Computed values

orthorhombic CuMo3O10·H2O [Pnma]; DFT-r2SCAN; magnetic moment 0.0 μB/atom
orthorhombic Al2InY6 [Immm]; DFT-r2SCAN; magnetic moment 0.0 μB/atom
triclinic PdTlLi2Br6 [P-1]; r2SCAN+rVV10; magnetic moment 0.0 μB/atom
Mn(O2)2 [P2/m]; DFT-r2SCAN; magnetic moment 0.6 μB/atom
rhombohedral GdKO2 [R-3m]; DFT-r2SCAN; magnetic moment 0.0 μB/atom
ScTiP [Pnma]; DFT-r2SCAN; magnetic moment 0.0 μB/atom
monoclinic Fe5Si3O12 [Cc]; r2SCAN+U; magnetic moment 0.2 μB/atom
trigonal PuPa2O6 [P-3m1]; DFT-r2SCAN; magnetic moment 0.7 μB/atom
tetragonal AlNiPd2 [I4/mmm]; DFT-r2SCAN; magnetic moment 0.0 μB/atom
K2CoSiO4 [Pca21]; r2SCAN+U; magnetic moment 0.0 μB/atom
tetragonal Ni4MnY2P3 [P-4m2]; DFT-r2SCAN; magnetic moment 0.0 μB/atom
tetragonal CoSc2 [I4/mmm]; DFT-r2SCAN; magnetic moment 0.3 μB/atom
SnV4Se8 [C2/m]; DFT-r2SCAN; magnetic moment 0.0 μB/atom
monoclinic CrP2S7 [C2]; r2SCAN+rVV10; magnetic moment 0.2 μB/atom
hexagonal scandium [P6_3/mmc]; DFT-r2SCAN; magnetic moment 0.0 μB/atom
orthorhombic CoMn5 [Cmmm]; DFT-r2SCAN; magnetic moment 0.0 μB/atom
CaMnO3 [Cmcm]; r2SCAN+U; magnetic moment 0.0 μB/atom
monoclinic ULa2Tl3Se6 [C2/m]; r2SCAN+rVV10; magnetic moment 0.0 μB/atom
trigonal ZrFeSbO6 [P312]; r2SCAN+U; magnetic moment 0.0 μB/atom
tetragonal Ni4MnCa2Ge3 [P-4m2]; DFT-r2SCAN; magnetic moment 0.0 μB/atom
Sc5Ta [Amm2]; DFT-r2SCAN; magnetic moment 0.2 μB/atom
Mn2NiIr9 [P4/mmm]; DFT-r2SCAN; magnetic moment 0.0 μB/atom
orthorhombic Co2MgLa6 [Immm]; DFT-r2SCAN; magnetic moment 0.0 μB/atom
orthorhombic MnSrTl2F6 [Pmmn]; r2SCAN+U; magnetic moment 0.5 μB/atom